DFT results

When conduction electrons in KBiP2S6 in P21 is calculated with HSE06 with spin–orbit coupling, the absolute Seebeck coefficient S(T = 900 K) at doping level N = 1e+18 cm⁻³ is -719 uV/K, the absolute Seebeck coefficient S(T = 900 K) at doping level N = 1e+19 cm⁻³ is -520 uV/K, the absolute Seebeck coefficient S(T = 900 K) at doping level N = 1e+20 cm⁻³ is -321 uV/K and the absolute Seebeck coefficient S(T = 900 K) at doping level N = 1e+21 cm⁻³ is -116 uV/K.